First-principles data

PBEsol gives a neutral bismuth vacancy (site 1 of 2) in a sheet of GeBi2Te4 (+1% equibiaxial in-plane strain on a 28-atom cell, with the pure elements as reservoirs) a formation energy of 1.5 eV. PET-OMAD-S (machine-learned potential) predicts that neutral antisite tantalum on the hafnium sublattice in TaHfSi2 [R-3m] (28-atom cell, μ_i = μ_i(pure element)) has a formation energy of 0.9 eV.